{"compound": "In2Ga3As3Sb2(010) surface", "space_group": "Cm", "system": "4.2-Å-thick slab", "method": "vdW-DF2", "VBM depth below vacuum [eV]": 5.21}